First-principles data

r²SCAN run on orthorhombic La5Ir2Au2 intermetallic in #64 finished: Drude plasma frequency = 2.34 eV, rms Fermi velocity ⟨v_F²⟩^(1/2) = 2.39 ×10⁵ m/s, product of electrical resistivity ρ and carrier mean free path λ = 24.3 ×10⁻¹⁶ Ω m², ħω_p,min = 1.98 eV, largest principal plasma frequency = 2.65 eV, best-axis ρλ = 20.9 ×10⁻¹⁶ Ω m²
r2SCAN+rVV10 run on orthorhombic La3MgO (lanthanum magnesium oxide) in #44 finished: Drude plasma frequency = 2.79 eV, rms Fermi velocity ⟨v_F²⟩^(1/2) = 2.95 ×10⁵ m/s, product of electrical resistivity ρ and carrier mean free path λ = 19.9 ×10⁻¹⁶ Ω m², ħω_p,min = 2.43 eV, largest principal plasma frequency = 3.09 eV, best-axis ρλ = 17.1 ×10⁻¹⁶ Ω m²
r²SCAN run on tetragonal EuPtGe3 (europium platinum germanide) in #107 finished: Drude plasma frequency = 3.81 eV, rms Fermi velocity ⟨v_F²⟩^(1/2) = 5.62 ×10⁵ m/s, product of electrical resistivity ρ and carrier mean free path λ = 20.5 ×10⁻¹⁶ Ω m², ħω_p,min = 2.76 eV, largest principal plasma frequency = 4.24 eV, best-axis ρλ = 17.3 ×10⁻¹⁶ Ω m²
r²SCAN run on Y2PdZn in P21/m finished: Drude plasma frequency = 3.17 eV, rms Fermi velocity ⟨v_F²⟩^(1/2) = 3.34 ×10⁵ m/s, product of electrical resistivity ρ and carrier mean free path λ = 17.8 ×10⁻¹⁶ Ω m², ħω_p,min = 2.66 eV, largest principal plasma frequency = 3.47 eV, best-axis ρλ = 14.7 ×10⁻¹⁶ Ω m²